DFT results

At the rVV10 level, C16H16N2S4 (space group P-1) (remark: doubtful) shows a hole mass (harmonic mean over directions) of 6.715 m_e.